DFT results

compound  functional  remark  grain boundary energy [J/m²]  excess volume per area [Å]
(43-73) boundary between twin-related grains of WC-type TaN  r2SCAN meta-GGA  not checked against measurements  2.748  0.41